DD-RSH-CAM with spin-orbit coupling run on orthorhombic BaTe2O7 in Cmcm, no. 63 finished: offset of the lowest direct gap above the band gap calculated with DD-RSH-CAM = 0.02 eV
DD-RSH-CAM with spin-orbit coupling run on orthorhombic SrLiP in Pnma, no. 62 finished: offset of the lowest direct gap above the band gap calculated with DD-RSH-CAM = 0.00 eV
DD-RSH-CAM with spin-orbit coupling run on triclinic Sn2ScSbS6 in P1, no. 1 finished: offset of the lowest direct gap above the band gap calculated with DD-RSH-CAM = 0.12 eV
DD-RSH-CAM with spin-orbit coupling run on rhombohedral CsMgB3F12 in R-3, no. 148 finished: offset of the lowest direct gap above the band gap calculated with DD-RSH-CAM = 0.01 eV